Relaxed structures from a DFT study of these cases:
- an O vacancy with added N near the interface of amorphous HfO2 on amorphous Al2O3
- an O vacancy near the interface of amorphous HfO2 on amorphous Al2O3

They can include metastable forms and reference structures, such as a clean host or a free molecule. Learned potentials proposed many of the starting structures, and made any amorphous part.

A periodic cell (Al52Hf40NO157, charge +3, net moment 2 μB), relaxed in r2SCAN:
250
Lattice="11 0 0 0 11 0 0 0 23.3476" pbc="T T T"
Al 7.773 5.76 0.005
Al 3.287 7.187 0.041
O 0.729 4.537 0.149
Hf 0.044 6.589 0.203
Hf 4.663 2.299 0.447
Hf 1.18 9.514 0.364
O 9.647 3.123 0.532
O 3.743 5.475 0.544
O 2.408 0.186 0.582
O 7.119 7.274 0.673
Hf 8.165 1.861 0.81
Hf 4.517 10.01 1.003
O 10.098 8.292 1.121
Hf 8.09 8.963 1.06
O 1.732 7.616 1.198
O 4.409 7.852 1.348
O 8.591 0.003 1.497
O 7.486 4.984 1.602
O 0.941 1.942 1.677
Hf 5.371 5.83 1.82
O 6.331 9.833 1.788
O 4.436 1.149 2.025
O 5.067 3.767 1.95
O 10.214 5.726 2.043
Hf 0.066 3.786 2.116
O 0.921 9.831 2.4
Hf 2.331 0.72 2.736
O 7.115 1.8 2.683
O 3.482 9.955 2.741
O 1.697 4.398 2.942
Hf 2.93 8.023 3.101
Hf 10.72 8.216 3.112
O 8.465 9.011 3.151
Hf 8.455 5.292 3.325
O 3.968 6.317 3.343
Hf 7.404 10.885 3.328
O 9.559 3.52 3.542
O 6.622 6.474 3.518
Hf 5.278 2.635 3.651
O 1.261 7.09 3.697
O 3.449 1.847 4.098
O 9.457 6.97 4.224
O 1.236 0.85 4.425
O 7.089 4.009 4.356
O 8.953 0.539 4.497
O 4.504 4.254 4.546
Hf 2.581 5.173 4.482
Hf 7.496 7.965 4.731
O 6.367 9.755 4.715
Hf 8.385 2.51 5.005
O 10.825 9.092 4.959
O 3.212 8.395 5.08
O 6.442 1.611 5.205
Hf 10.751 0.055 5.43
O 1.864 3.538 5.484
Hf 5.78 5.574 5.496
O 7.806 6.069 5.75
O 5.768 7.578 5.862
Hf 2.601 1.623 6.006
O 1.395 6.092 6.028
Hf 4.67 9.306 6
O 4.173 0.265 6.05
O 10.29 2.05 6.141
Hf 10.502 7.234 6.139
O 10.101 5.168 6.218
O 8.597 8.64 6.246
O 3.888 5.65 6.59
O 1.408 0.021 6.809
O 4.288 2.795 6.78
O 8.183 3.206 6.892
Hf 0.728 4.208 6.972
Hf 5.641 1.297 7.181
O 6.327 5.029 7.433
O 0.917 8.197 7.372
O 9.895 10.636 7.402
Hf 8.409 5.137 7.49
Hf 2.641 6.993 7.541
O 7.707 0.852 7.58
Hf 7.925 9.857 7.618
O 5.883 10.148 7.662
O 1.67 2.502 7.789
O 3.737 8.722 7.884
Hf 9.445 1.796 7.993
O 9.522 6.986 7.953
Hf 4.669 4.19 8.177
Hf 0.67 9.961 8.329
O 10.189 3.797 8.395
O 1.567 5.43 8.415
O 3.904 0.881 8.576
O 5.89 2.667 8.867
O 4.12 5.977 9.225
O 0.025 0.878 9.292
O 8.436 9.309 9.437
Hf 4.365 10.089 9.382
Hf 2.269 1.722 9.557
O 3.325 3.553 9.642
O 8.457 5.407 9.651
O 2.147 10.418 9.689
Hf 9.436 7.409 9.927
O 8.902 2.238 9.971
O 5.849 8.552 10.006
O 0.021 8.721 9.989
O 2.34 7.35 10.157
O 5.991 0.121 10.313
Hf 9.786 4.041 10.321
Hf 2.322 5.234 10.25
O 0.924 3.758 10.502
Hf 4.465 7.334 10.73
Hf 5.583 2.178 10.853
O 10.613 6.039 10.956
Hf 7.256 9.784 11.057
Hf 10.268 0.919 11.167
O 3.757 1.447 11.173
O 3.709 9.168 11.197
Hf 1.613 9.078 11.354
O 1.326 1.455 11.524
O 5.359 4.003 11.464
O 8.291 7.866 11.592
O 8.449 0.253 11.877
O 10.217 2.752 12.112
O 3.443 5.841 12.082
O 10.973 10.272 12.141
Al 0.972 3.144 12.198
O 5.848 6.682 12.15
Al 0.175 6.268 12.572
Al 2.803 1.161 12.667
O 6.538 1.868 12.693
Al 5.158 5.152 12.722
O 1.357 7.497 12.742
Al 7.137 7.562 12.893
O 0.911 4.778 13.004
O 6.703 9.3 13.006
O 2.179 10.422 13.137
N 8.752 5.572 13.163
Al 8.095 1.096 13.449
O 2.3 2.829 13.37
O 4.254 0.622 13.644
O 9.613 6.394 13.556
Al 2.759 6.651 13.618
Al 0.328 10.55 13.927
O 6.358 4.377 13.973
O 3.635 8.164 13.96
Al 5.597 1.563 14.187
O 8.667 2.618 14.249
Al 8.025 4.192 14.343
Al 3.586 10.006 14.256
O 9.575 0.306 14.356
O 4.456 5.751 14.391
O 6.926 0.509 14.73
Al 1.552 4.078 14.668
O 6.817 7.317 14.686
Al 6.765 9.774 14.733
O 0.832 1.139 14.847
O 0.274 9.167 14.919
Al 10.246 2.074 15.041
Al 4.921 7.548 15.042
O 2.024 5.83 15.059
O 10.819 3.833 15.249
Al 5.254 4.47 15.375
O 5.152 9.443 15.353
O 5.152 2.673 15.56
O 8.188 9.257 15.652
O 8.352 5.045 15.835
O 3.099 10.823 15.772
Al 2.178 1.328 16.021
O 2.371 3.183 15.986
Al 8.151 7.493 16.005
O 9.865 7.047 16.209
Al 9.198 10.678 16.249
Al 10.188 5.145 16.436
Al 0.052 8.422 16.427
O 9.771 1.448 16.589
O 4.292 7.212 16.634
Al 2.236 6.234 16.831
O 5.804 4.897 16.991
Al 4.269 10.282 17.073
O 1.589 7.87 17.182
Al 5.491 2.287 17.335
O 0.676 5.47 17.316
O 10.355 9.832 17.37
O 7.194 2.875 17.489
Al 7.594 4.703 17.458
O 7.277 7.126 17.496
O 7.986 0.101 17.604
O 5.343 0.605 17.597
O 2.504 1.532 17.728
Al 8.536 1.773 17.724
Al 2.493 3.358 17.804
Al 5.523 7.564 17.845
O 3.153 5.126 17.893
O 9.507 4.414 17.969
O 5.442 9.266 18.018
O 2.876 10.065 18.208
O 4.372 3.133 18.489
Al 4.836 4.946 18.553
Al 6.718 10.379 18.621
Al 2.035 8.652 18.697
O 1.099 3.527 18.93
Al 0.131 5.054 19.031
Al 10.604 10.419 19.089
O 7.568 5.182 19.177
O 5.21 6.572 19.219
Al 2.627 0.509 19.268
O 9.157 2.138 19.281
Al 7.953 7.046 19.312
O 7.561 8.941 19.44
O 0.794 0.641 19.495
O 9.667 6.924 19.489
O 0.539 9.007 19.555
Al 8.78 3.918 19.703
O 1.084 6.295 19.929
O 2.975 7.975 19.991
O 6.673 0.484 20.121
Al 0.909 2.295 20.19
O 2.67 2.001 20.302
O 5.303 4.45 20.336
O 9.414 10.793 20.337
Al 10.951 7.595 20.424
Al 3.902 3.21 20.456
O 3.741 10.677 20.539
Al 8.235 1.312 20.593
O 10.262 4.314 20.576
Al 2.641 6.349 20.796
O 7.809 3.092 20.955
Al 5.686 6.135 21.026
O 7.202 7.073 21.01
O 2.921 4.563 21.13
Al 7.211 8.824 21.168
Al 3.937 8.929 21.166
Al 5.245 0.337 21.273
O 5.016 2.269 21.471
O 5.62 9.426 21.553
Al 6.334 3.531 21.694
O 4.281 7.007 21.739
O 0.423 2.429 21.911
O 0.062 8.125 22.13
Al 9.577 10.625 22.078
O 8.516 1.015 22.335
Al 10.358 3.899 22.362
O 1.911 6.379 22.445
O 8.383 9.337 22.41
O 6.364 5.152 22.457
O 9.426 5.578 22.736
O 3.09 9.002 22.813
Al 2.484 4.588 22.918
O 0.098 10.971 22.868
O 5.144 0.411 23.053
O 2.79 2.819 23.241
Al 1.312 1.561 23.277
O 6.599 2.736 23.332

A periodic cell (Al52Hf40NO157, charge +1), relaxed in r2SCAN:
250
Lattice="11 0 0 0 11 0 0 0 23.3476" pbc="T T T"
Al 7.779 5.765 0.006
Al 3.303 7.184 0.034
O 0.742 4.54 0.154
Hf 0.05 6.588 0.222
Hf 1.187 9.517 0.35
Hf 4.682 2.317 0.453
O 9.657 3.12 0.524
O 3.753 5.474 0.542
O 2.412 0.193 0.559
O 7.121 7.281 0.666
Hf 8.17 1.863 0.805
Hf 4.516 10.014 0.98
O 10.078 8.284 1.126
Hf 8.079 8.973 1.054
O 1.735 7.62 1.193
O 4.417 7.853 1.341
O 8.593 0.009 1.492
O 7.482 4.999 1.607
O 0.959 1.96 1.676
Hf 5.367 5.848 1.848
O 6.325 9.845 1.78
O 4.425 1.165 2.022
O 5.069 3.782 1.965
O 10.206 5.712 2.037
Hf 0.058 3.799 2.134
O 0.902 9.854 2.379
Hf 2.338 0.742 2.739
O 7.09 1.8 2.662
O 3.458 9.965 2.689
O 1.665 4.429 2.992
Hf 2.902 8.039 3.094
Hf 10.681 8.287 3.125
O 8.451 9.03 3.151
Hf 8.437 5.303 3.344
O 3.925 6.328 3.341
Hf 7.388 10.897 3.338
O 9.539 3.521 3.535
O 6.599 6.488 3.514
Hf 5.28 2.657 3.674
O 1.21 7.151 3.726
O 3.45 1.871 4.107
O 9.438 6.988 4.215
O 1.234 0.879 4.417
O 7.075 4.012 4.353
O 8.94 0.559 4.494
Hf 2.578 5.187 4.534
O 4.495 4.279 4.579
Hf 7.477 7.977 4.745
O 6.348 9.771 4.71
Hf 8.37 2.523 5.024
O 3.215 8.498 5.017
O 10.797 9.142 4.966
O 6.431 1.626 5.211
Hf 10.747 0.104 5.448
O 1.864 3.557 5.516
Hf 5.755 5.587 5.571
O 7.777 6.071 5.737
O 5.741 7.595 5.865
Hf 2.6 1.648 6.035
Hf 4.649 9.333 6.028
O 4.17 0.3 6.066
O 10.274 2.084 6.148
O 1.414 6.114 6.073
Hf 10.568 7.231 6.102
O 10.11 5.156 6.165
O 8.566 8.669 6.24
O 3.877 5.684 6.661
O 1.408 0.05 6.796
O 4.275 2.831 6.837
O 8.162 3.228 6.891
Hf 0.709 4.216 7.012
Hf 5.615 1.321 7.243
O 0.93 8.231 7.378
O 9.894 10.682 7.391
O 6.317 5.038 7.478
Hf 8.423 5.153 7.481
O 7.691 0.906 7.604
Hf 7.916 9.906 7.606
Hf 2.627 7.01 7.686
O 5.874 10.183 7.675
O 1.644 2.502 7.803
O 9.555 6.977 7.861
O 3.726 8.754 7.884
Hf 9.433 1.835 8.026
Hf 4.647 4.21 8.278
Hf 0.673 10.002 8.345
O 10.149 3.838 8.417
O 1.516 5.427 8.454
O 3.894 0.892 8.606
O 5.857 2.675 8.937
O 0.003 0.904 9.303
O 4.088 5.989 9.289
O 8.443 9.348 9.381
Hf 4.346 10.091 9.447
Hf 2.243 1.757 9.603
O 8.436 5.443 9.59
O 3.225 3.607 9.686
O 2.135 10.444 9.712
Hf 9.493 7.407 9.841
O 8.875 2.273 9.983
O 5.808 8.543 9.998
O 0.012 8.795 9.96
O 2.305 7.39 10.066
Hf 2.186 5.299 10.343
O 5.957 0.078 10.384
Hf 9.72 4.104 10.387
O 0.835 3.756 10.527
Hf 4.487 7.317 10.811
Hf 5.578 2.132 10.928
O 10.682 6.069 10.862
Hf 7.274 9.682 11.083
Hf 10.225 0.929 11.182
O 3.721 1.449 11.193
O 3.665 9.134 11.237
O 8.293 7.821 11.352
Hf 1.544 9.05 11.382
O 5.284 3.964 11.504
O 1.286 1.484 11.555
O 8.428 0.242 11.88
O 10.151 2.736 12.148
O 3.36 5.891 12.094
Al 0.886 3.189 12.235
O 5.901 6.646 12.167
O 10.947 10.282 12.151
Al 2.754 1.187 12.69
O 6.532 1.834 12.736
Al 10.691 6.25 12.666
O 1.093 7.462 12.676
Al 5.221 5.126 12.772
N 8.733 5.598 12.949
Al 7.505 7.203 12.861
O 0.772 4.851 13.025
O 6.921 9.079 12.973
O 2.153 10.415 13.135
O 2.252 2.897 13.356
Al 8.097 1.07 13.487
Al 2.493 6.676 13.527
O 4.206 0.634 13.654
O 9.314 6.893 13.701
O 3.509 8.092 13.935
Al 0.324 10.551 13.936
O 6.45 4.324 13.962
Al 5.615 1.46 14.223
Al 8.188 4.32 14.204
Al 3.567 9.962 14.235
O 8.648 2.619 14.308
O 9.583 0.292 14.372
O 4.494 5.634 14.404
O 6.92 0.336 14.68
Al 1.542 4.1 14.664
O 6.758 7.283 14.718
Al 6.817 9.543 14.677
O 0.848 1.151 14.824
Al 4.876 7.431 14.935
O 2.021 5.835 15.049
O 0.313 9.204 14.977
Al 10.235 2.071 15.053
O 5.119 9.38 15.229
O 10.829 3.821 15.281
Al 5.367 4.397 15.345
O 5.206 2.604 15.58
O 8.251 9.149 15.66
O 8.406 5.129 15.811
O 3.102 10.803 15.765
Al 8.248 7.312 15.862
Al 2.191 1.324 16.006
O 2.386 3.177 15.971
Al 9.205 10.609 16.236
O 9.969 7.022 16.32
Al 10.261 5.17 16.446
Al 0.084 8.413 16.461
O 9.828 1.402 16.604
O 4.262 7.16 16.582
Al 2.34 6.245 16.81
O 5.836 4.871 16.98
Al 4.292 10.244 17.021
O 1.628 7.855 17.202
Al 5.544 2.262 17.347
O 0.78 5.42 17.32
Al 7.633 4.764 17.431
O 7.349 7.039 17.45
O 10.373 9.817 17.405
O 7.243 2.884 17.496
O 7.989 0.095 17.571
O 5.354 0.572 17.614
O 2.521 1.53 17.72
Al 8.57 1.756 17.699
Al 5.58 7.497 17.727
Al 2.507 3.365 17.778
O 3.198 5.107 17.917
O 5.494 9.209 17.889
O 9.566 4.441 17.98
O 2.927 10.051 18.205
O 4.415 3.106 18.497
Al 4.883 4.926 18.538
Al 6.709 10.364 18.563
Al 2.071 8.646 18.698
O 1.141 3.502 18.951
Al 0.183 5.024 19.018
Al 10.633 10.407 19.095
Al 2.665 0.501 19.248
O 7.597 5.171 19.179
O 5.265 6.574 19.167
O 9.185 2.123 19.265
Al 7.961 7.053 19.275
O 7.542 8.945 19.41
O 0.83 0.624 19.504
O 9.661 6.982 19.533
O 0.589 9.01 19.58
Al 8.805 3.909 19.679
O 1.088 6.284 19.942
O 3.003 7.956 19.989
O 6.686 0.467 20.103
Al 0.948 2.27 20.2
O 2.706 1.976 20.313
O 5.313 4.46 20.328
O 9.433 10.784 20.337
Al 3.925 3.205 20.434
Al 10.972 7.6 20.437
O 3.773 10.66 20.529
Al 8.245 1.303 20.569
O 10.278 4.305 20.576
Al 2.656 6.334 20.789
O 7.819 3.078 20.928
Al 5.715 6.142 20.992
O 7.216 7.086 20.991
O 2.936 4.55 21.131
Al 7.226 8.832 21.141
Al 3.965 8.915 21.16
Al 5.267 0.338 21.267
O 5.041 2.274 21.461
O 5.64 9.425 21.573
Al 6.355 3.537 21.676
O 4.306 6.998 21.729
O 0.449 2.429 21.914
O 0.09 8.135 22.15
Al 9.577 10.629 22.079
O 8.512 1.017 22.323
Al 10.373 3.902 22.357
O 6.397 5.156 22.428
O 1.927 6.377 22.441
O 8.387 9.34 22.403
O 9.436 5.583 22.74
O 3.105 8.998 22.802
Al 2.497 4.59 22.915
O 0.092 10.975 22.875
O 5.157 0.428 23.049
O 2.809 2.826 23.247
Al 1.33 1.572 23.282
O 6.614 2.756 23.326

A periodic cell (Al52Hf40NO157, charge +2, net moment 1 μB), relaxed in r2SCAN:
250
Lattice="11 0 0 0 11 0 0 0 23.3476" pbc="T T T"
Al 3.315 7.168 0.03
O 0.758 4.521 0.149
Hf 0.065 6.561 0.239
Hf 1.2 9.502 0.33
Hf 4.701 2.312 0.449
O 2.432 0.173 0.544
O 9.676 3.1 0.513
O 3.767 5.463 0.545
O 7.103 7.255 0.649
Hf 8.179 1.858 0.809
Hf 4.516 10.003 0.969
O 10.058 8.242 1.14
Hf 8.069 8.94 1.065
O 1.74 7.613 1.198
O 4.419 7.84 1.342
O 8.585 10.991 1.472
O 7.502 4.993 1.602
O 0.976 1.94 1.669
Hf 5.397 5.84 1.824
O 6.318 9.82 1.788
O 4.43 1.161 2.021
O 5.087 3.772 1.963
O 10.213 5.674 2.034
Hf 0.06 3.769 2.125
O 0.904 9.861 2.358
Hf 2.34 0.72 2.732
O 7.099 1.791 2.676
O 3.465 9.949 2.686
O 1.678 4.414 2.966
Hf 2.924 8.022 3.091
Hf 10.701 8.301 3.113
O 8.454 9.041 3.152
Hf 8.456 5.296 3.344
Hf 7.382 10.881 3.324
O 3.958 6.318 3.361
O 9.537 3.497 3.524
O 6.604 6.494 3.492
Hf 5.276 2.636 3.665
O 1.22 7.149 3.723
O 3.455 1.831 4.115
O 9.445 7.004 4.185
O 7.066 4.006 4.338
O 1.227 0.867 4.41
O 8.922 0.541 4.502
Hf 2.579 5.168 4.504
O 4.479 4.246 4.574
Hf 7.484 7.984 4.73
O 6.343 9.778 4.716
Hf 8.361 2.509 5.011
O 3.22 8.486 5.023
O 10.797 9.146 4.959
O 6.416 1.625 5.24
Hf 10.738 0.107 5.439
O 1.862 3.541 5.501
Hf 5.745 5.594 5.494
O 7.783 6.068 5.669
O 5.754 7.597 5.864
Hf 2.588 1.635 6.027
Hf 4.651 9.325 6.028
O 4.156 0.291 6.108
O 10.263 2.064 6.142
O 10.114 5.156 6.083
O 1.417 6.102 6.056
Hf 10.576 7.236 6.067
O 8.561 8.676 6.233
O 3.876 5.683 6.636
O 1.393 0.05 6.805
O 4.25 2.812 6.833
O 8.152 3.205 6.876
Hf 0.705 4.224 6.974
Hf 5.612 1.329 7.244
O 0.945 8.236 7.335
O 6.319 5.018 7.389
Hf 8.424 5.152 7.389
O 9.883 10.686 7.408
Hf 2.609 7.008 7.635
Hf 7.896 9.92 7.586
O 7.686 0.918 7.679
O 5.858 10.201 7.692
O 1.595 2.497 7.812
O 9.585 6.972 7.826
O 3.712 8.741 7.883
Hf 9.451 1.83 8.04
Hf 4.657 4.226 8.209
O 10.131 3.847 8.304
Hf 0.642 9.988 8.331
O 1.522 5.424 8.451
O 3.848 0.924 8.664
O 5.846 2.701 8.949
O 4.118 5.974 9.293
O 0.011 0.852 9.388
O 8.371 9.333 9.372
Hf 4.287 10.097 9.438
O 8.391 5.497 9.485
Hf 2.152 1.73 9.603
O 3.255 3.554 9.623
O 2.099 10.43 9.727
Hf 9.393 7.443 9.813
O 10.998 8.714 9.889
O 9.02 2.303 10.03
O 5.763 8.569 9.979
O 2.292 7.354 10.089
Hf 9.723 4.217 10.263
Hf 2.305 5.248 10.295
O 5.809 0.105 10.456
O 0.86 3.812 10.566
Hf 4.463 7.34 10.805
Hf 5.379 2.187 10.903
O 10.481 6.114 10.96
Hf 7.186 9.72 11.065
Hf 10.151 0.892 11.296
O 3.518 1.499 11.256
Hf 1.506 9.006 11.332
O 3.624 9.136 11.256
O 8.255 7.862 11.406
O 5.121 4.002 11.55
O 8.264 0.307 11.77
O 1.065 1.59 11.777
O 10.918 10.161 12.045
O 3.314 5.965 12.115
O 5.901 6.689 12.148
O 10.056 3.039 12.311
Al 0.899 3.352 12.29
N 9.046 4.011 12.323
O 6.436 1.945 12.69
Al 10.622 6.336 12.718
Al 2.639 1.268 12.801
Al 5.211 5.19 12.781
O 0.979 7.551 12.801
Al 7.413 7.346 12.922
O 6.859 9.142 12.986
O 0.736 4.976 13.081
O 2.065 10.437 13.187
Al 8.03 1.267 13.385
O 2.267 3.039 13.385
O 8.943 6.325 13.469
Al 2.425 6.699 13.54
O 9.834 0.829 13.611
O 4.137 0.684 13.695
Al 0.3 10.691 13.849
O 6.59 4.569 13.87
O 3.444 8.122 13.988
Al 8.334 4.474 14.091
Al 5.589 1.497 14.192
Al 3.524 9.997 14.255
O 4.519 5.66 14.421
O 8.519 2.714 14.451
O 6.963 0.401 14.589
Al 1.571 4.134 14.737
O 6.707 7.342 14.734
Al 6.787 9.628 14.691
O 0.893 1.221 14.837
Al 10.206 2.12 14.93
Al 4.833 7.466 14.965
O 2.042 5.865 15.086
O 5.092 9.442 15.241
O 10.793 9.65 15.185
O 10.819 3.851 15.259
Al 5.524 4.476 15.29
O 5.271 2.698 15.498
O 8.204 9.154 15.65
O 8.416 5.199 15.811
O 3.036 10.779 15.794
Al 8.196 7.293 15.88
O 2.39 3.187 16.018
Al 2.18 1.33 16.054
O 9.995 7.068 16.137
O 9.717 1.188 16.351
Al 10.268 5.207 16.429
Al 9.294 10.396 16.389
Al 0.064 8.454 16.481
O 4.263 7.194 16.623
Al 2.365 6.277 16.837
O 5.894 4.886 16.967
Al 4.292 10.264 17.02
O 1.63 7.923 17.152
Al 5.564 2.291 17.274
O 0.768 5.496 17.326
O 7.282 2.844 17.43
Al 7.683 4.686 17.404
O 5.369 0.603 17.506
O 7.363 7.107 17.47
O 8.022 0.001 17.616
Al 8.577 1.665 17.589
O 10.351 9.665 17.63
O 2.543 1.528 17.751
Al 2.57 3.364 17.808
Al 5.597 7.529 17.762
O 9.598 4.405 17.932
O 3.217 5.135 17.943
O 5.486 9.239 17.925
O 2.941 10.058 18.224
O 4.448 3.119 18.453
Al 4.924 4.935 18.522
Al 6.739 10.322 18.606
Al 2.095 8.649 18.707
O 1.169 3.517 18.933
Al 0.199 5.033 19.013
O 7.646 5.142 19.136
O 9.184 2.067 19.166
O 5.322 6.567 19.178
Al 10.684 10.368 19.235
Al 2.686 0.499 19.273
Al 7.989 7.024 19.28
O 7.554 8.91 19.449
O 0.851 0.632 19.533
O 9.706 6.962 19.504
Al 8.838 3.852 19.627
O 0.681 9.001 19.701
O 3.067 7.917 19.947
O 1.115 6.268 19.953
O 6.691 0.448 20.094
Al 0.981 2.295 20.198
O 2.738 1.992 20.305
O 5.352 4.441 20.308
Al 3.967 3.206 20.436
O 9.445 10.774 20.395
Al 8.267 1.274 20.534
O 10.297 4.26 20.546
Al 10.996 7.568 20.465
O 3.789 10.651 20.545
Al 2.69 6.317 20.785
O 7.848 3.044 20.88
Al 5.739 6.118 20.999
O 7.261 7.038 21.011
O 2.973 4.54 21.135
Al 3.985 8.894 21.15
Al 7.238 8.787 21.174
Al 5.289 0.322 21.275
O 5.072 2.258 21.455
O 5.655 9.402 21.583
Al 6.397 3.507 21.66
O 4.329 6.981 21.73
O 0.473 2.42 21.91
Al 9.553 10.639 22.141
O 0.088 8.105 22.178
O 8.49 1.026 22.319
Al 10.39 3.886 22.347
O 6.412 5.122 22.424
O 1.946 6.363 22.439
O 8.388 9.323 22.428
O 9.456 5.558 22.725
O 3.112 8.976 22.788
Al 2.514 4.576 22.915
O 0.092 10.969 22.893
O 5.183 0.419 23.056
O 2.829 2.811 23.242
Al 1.351 1.559 23.277
O 6.635 2.751 23.322
Al 7.796 5.747 23.338
